compound; symmetry; system; method; substitutional energy [eV]
rhombohedral HfSn2Se6; R-3; Te substitutional on Se (Te(Se)), substitution level 1/24; r2SCAN+D3(BJ); 0.6